Computed values

A Zn atom (bonded to 5 O; 2.88 Å from the defect) at interstitial H (charge +1; as a hydroxyl; nearest metals Ga at 2.4 Å, Zn at 2.7 Å, Zn at 2.9 Å, Zn at 2.9 Å and Ga at 3.1 Å) in reduced-density amorphous InGaZnO₄ (ρ = 5.24 g cm⁻³) was studied in DFT (r2SCAN) (remark: not checked against measurements; a learned potential made the glass; without the cell's charged background, about 0.2 eV higher per unit of positive charge; with the core hole its sign may differ), where its initial-state contribution to the Zn 1s binding energy shift from the average over Zn atoms in the defect-free film equals 0.40 eV and its initial-state Zn 1s core-level shift (CLS) from the same atom's binding energy in the pristine structure equals 0.12 eV.